{"formula": "hydroxylated wz-ZnO(0001) (5.6 μ-OH nm⁻²)", "case": "In atom (in C4H12InN2; bonded to 2 N, and to 2 O of the surface) of the adsorbed product of the step O-H* + In(NMe2)3 → O-In(NMe2)2* + HNMe2, adsorbed at a surface density of 0.92 × 10¹⁴ per cm²", "xc": "r2SCAN+rVV10", "remark": "the slab has an unscreened polarization field; the product may have lower forms", "shortest bond length In-N [Å]": 2.06, "longest bond length In-N [Å]": 2.26, "shortest bond length In-O (to the surface) [Å]": 1.98, "longest bond length In-O (to the surface) [Å]": 2.13, "height above the adsorbate-free surface's top heavy atom [Å]": 1.6}